Calculated properties

Formula & System & Functional & Remark & Harmonic free energy of adsorption at 10 Pa (200 °C) [eV] & Harmonic free energy of adsorption at 10 Pa (300 °C) [eV] & Harmonic free energy of adsorption at 10 Pa (400 °C) [eV] \\
\hline
CH3F adsorbed on the Si-terminated NbSi2(10-12) surface & - & rev-vdW-DF2 & this method missed its lab check on binding energies & 0.83 & 1.03 & 1.23 \\
adsorbed CH2NH on Ni(111) & - & r2SCAN+rVV10//rev-vdW-DF2 & the same calculation in rev-vdW-DF2 missed its lab check on binding energies & -0.33 & -0.06 & 0.21 \\
Al(N(CH3)2)2Cp adsorbed on Al-terminated Al3Ti(110) & - & optB88-vdW//rev-vdW-DF2 & the same calculation in rev-vdW-DF2 missed its lab check on binding energies & -1.03 & -0.69 & -0.35 \\
SiCl3N(C(CH3)(NCH3))(CH3) adsorbate on the Ni-terminated δ-Ni2Si(100) slab (bulk lattice constants b < a < c) & - & optB88-vdW//rev-vdW-DF2 & the same calculation in rev-vdW-DF2 missed its lab check on binding energies; a lower, chelated state may have been missed; some starts fell apart, so it may be short-lived & -0.04 & 0.27 & 0.58 \\
atomic Cl adsorbed on Al-terminated θ-CuAl2(001) & - & optB88-vdW//rev-vdW-DF2 & the same calculation in rev-vdW-DF2 missed its lab check on binding energies & -2.99 & -2.79 & -2.60 \\
adsorbed NH3 on Co(0001) & - & optB88-vdW//rev-vdW-DF2 & the same calculation in rev-vdW-DF2 missed its lab check on binding energies & 0.23 & 0.45 & 0.67 \\
HN(CH3)2 adsorbed on Al-terminated γ-TiAl(110) & - & r2SCAN+rVV10//rev-vdW-DF2 & the same calculation in rev-vdW-DF2 missed its lab check on binding energies; the slab's lower magnetic state isn't used & 0.04 & 0.29 & 0.54 \\
Br adatom on Mo(110) & - & r2SCAN+rVV10//rev-vdW-DF2 & the same calculation in rev-vdW-DF2 missed its lab check on binding energies & -3.22 & -3.01 & -2.81 \\
cyclo-C(CH3)CH2CH2CH2CH adsorbed on Ir(211) & - & rev-vdW-DF2 & this method missed its lab check on binding energies & -0.90 & -0.62 & -0.34 \\
NiCl2 adsorbed on Al/Ni-terminated NiAl(110) & - & RPBE//rev-vdW-DF2 & the same calculation in rev-vdW-DF2 missed its lab check on binding energies & -0.73 & -0.48 & -0.23 \\
CH3Cl adsorbed on the Si-terminated CoSi2(111) surface & - & optB88-vdW//rev-vdW-DF2 & the same calculation in rev-vdW-DF2 missed its lab check on binding energies & 0.67 & 0.87 & 1.06 \\
cyclo[CH2CH2CH2CH2CHCH] adsorbed on Pt(111) & - & rev-vdW-DF2 & this method missed its lab check on binding energies & -0.19 & 0.08 & 0.34 \\
Al(CH3CH(CH2)CH3)2(Me-amd) adsorbate on the (Al,Sc)-terminated Al3Sc(111) slab & Me-amd: N,N'-dimethylacetamidinate & rev-vdW-DF2 & this method missed its lab check on binding energies & 0.11 & 0.45 & 0.80 \\
CH3C(CH2)CH3/β-Mo2N(001) (mixed Mo/N termination) & - & rev-vdW-DF2 & this method missed its lab check on binding energies & -0.14 & 0.13 & 0.39 \\
NHNH adsorbed on Rh(111) & - & RPBE//rev-vdW-DF2 & the same calculation in rev-vdW-DF2 missed its lab check on binding energies & 0.19 & 0.45 & 0.70 \\
CH3 adsorbed on Si-terminated PtSi(011) (axes b < a < c) & - & rev-vdW-DF2 & this method missed its lab check on binding energies & -1.78 & -1.55 & -1.31 \\
Al(CH2CHCH2)I2 on Al/Co-terminated CoAl(110) & - & optB88-vdW//rev-vdW-DF2 & the same calculation in rev-vdW-DF2 missed its lab check on binding energies; an adsorbate has partly split; close to its periodic image, so may depend on the cell's size; some starts fell apart, so it may be short-lived & -1.76 & -1.44 & -1.12 \\
cyclo-C(CH2CH3)CH2CH2CH2CH adsorbed on Ru(10-15) & - & r2SCAN+rVV10//rev-vdW-DF2 & the same calculation in rev-vdW-DF2 missed its lab check on binding energies & -1.24 & -0.95 & -0.66 \\
SiHCl3 adsorbed on the Si-terminated (112) surface of tetragonal WSi2 & - & r2SCAN+rVV10//rev-vdW-DF2 & the same calculation in rev-vdW-DF2 missed its lab check on binding energies & 0.78 & 1.01 & 1.24 \\
adsorbed SiI3CH2CHCH2 on the Si-terminated (011) surface of MnP-type RhSi (axis convention b < a < c) & - & r2SCAN+rVV10//rev-vdW-DF2 & the same calculation in rev-vdW-DF2 missed its lab check on binding energies & -0.05 & 0.28 & 0.60 \\
CH2CNH adsorbed on Al-terminated RuAl(100) & - & optB88-vdW//rev-vdW-DF2 & the same calculation in rev-vdW-DF2 missed its lab check on binding energies & -1.11 & -0.82 & -0.54 \\
O2 on Hf/N-terminated HfN(100) & - & r2SCAN+rVV10//rev-vdW-DF2 & the same calculation in rev-vdW-DF2 missed its lab check on binding energies; the program warned about an electronic state & -3.25 & -3.00 & -2.75 \\
adsorbed CH3 on Sc–Si-terminated ScSi(010) (lattice constants ordered c < a < b) & - & RPBE//rev-vdW-DF2 & the same calculation in rev-vdW-DF2 missed its lab check on binding energies; the program warned about an electronic state & -0.73 & -0.51 & -0.28 \\
TiF3 on N/Ti-terminated TiN(100) & - & rev-vdW-DF2 & this method missed its lab check on binding energies & -1.27 & -0.99 & -0.72 \\
SiHF3 adsorbed on Ni/Si-terminated NiSi(010) (axes b < a < c) & - & optB88-vdW//rev-vdW-DF2 & the same calculation in rev-vdW-DF2 missed its lab check on binding energies; some starts fell apart, so it may be short-lived & 0.78 & 1.02 & 1.25 \\
Si-terminated HfSi(210) (lattice constants b < c < a) with adsorbed HN(CH3)2 & - & RPBE//rev-vdW-DF2 & the same calculation in rev-vdW-DF2 missed its lab check on binding energies & 0.50 & 0.75 & 1.00 \\
CH3CCH on Al/Ir-terminated IrAl(110) & - & rev-vdW-DF2 & this method missed its lab check on binding energies & -1.34 & -1.07 & -0.80 \\
CH3CH2CH2CH3 adsorbed on Si-terminated ZrSi2(021) (axes c < a < b) & - & optB88-vdW//rev-vdW-DF2 & the same calculation in rev-vdW-DF2 missed its lab check on binding energies & 0.65 & 0.87 & 1.09 \\
O2 on Si/Ti-terminated Ti5Si3(0001) & - & optB88-vdW//rev-vdW-DF2 & the same calculation in rev-vdW-DF2 missed its lab check on binding energies; the program warned about an electronic state; some starts fell apart, so it may be short-lived & -1.30 & -1.05 & -0.81 \\
adsorbed SiBr3I on Si-terminated C54-TiSi2(111) & - & rev-vdW-DF2 & this method missed its lab check on binding energies & 0.79 & 1.05 & 1.31 \\
CH3NCCH2 adsorbed on Ru/Si-terminated CsCl-type RuSi(110) & - & r2SCAN+rVV10//rev-vdW-DF2 & the same calculation in rev-vdW-DF2 missed its lab check on binding energies & -0.57 & -0.27 & 0.03 \\
adsorbed CFCOH on Cu(111) & - & optB88-vdW//rev-vdW-DF2 & the same calculation in rev-vdW-DF2 missed its lab check on binding energies & -1.24 & -0.96 & -0.68 \\